First-principles data

Crystal	Space group	Theory	Electron density of states mass [m_e]	Effective density of conduction states at 300 K [per cm³]	Distance to the next conduction band of its spin [eV]	Distance to the conduction bottom of the other spin [eV]	Hole density of states mass [m_e]	Effective density of valence states at 300 K [per cm³]
trigonal LiSrPuBr6	P-31c	r2SCAN+rVV10	20	2.2e+21	0.00	1.66	24	3e+21